Simulation summary

formula, space group, theory, remark, formation energy per atom [eV atom⁻¹]
Sr2CdBi2, Cmc21, DFT-HSE06, -, -0.85
Rb2Sr2AsSb, P4mm, DFT-PBEsol, -, -0.76
Ca1 Cd2 Pt4 Y3, "C2, #5", DFT (LDA), doubtful: it includes the strain energy of another functional's geometry, -0.94
NbAgCo4, F-43m, TM, doubtful, 0.01
As2 Ga1 In3 Sb2, "Cm, #8", DFT-r2SCAN, -, -0.28
Sr2Sc2InGa, Imma, DFT-HSE06, -, -0.42
N1 Si1 Ti1 W1, "Pmm2, #25", optB88-vdW, -, -0.53
Li1 Nb1 Pt1 Zn1, "F-43m, #216", rSCAN, -, -0.49
Al1 Nb1, "Cmcm, #63", r2SCAN+SOC, -, -0.32
Cu1 Mg3 Zn2, "P4/mmm, #123", DFT-HSE06, doubtful: it includes the strain energy of another functional's geometry, -0.06
CsYSeTe, R3m, DFT-PBEsol, -, -1.55
Fe1 P1 Se1, "Pmn21, #31", DFT-r2SCAN, -, -0.31
Sr2Ir2AlSi, P4mm, DFT-r2SCAN, -, -0.73
Al1 In1 Na2 S4, "I-4, #82", r2SCAN+SOC, -, -1.26
ZnSc2SeTe3, P1, vdW-DF2, -, -0.99
O6 S1 Sn1 Sr1, "P312, #149", vdW-DF2, -, -1.68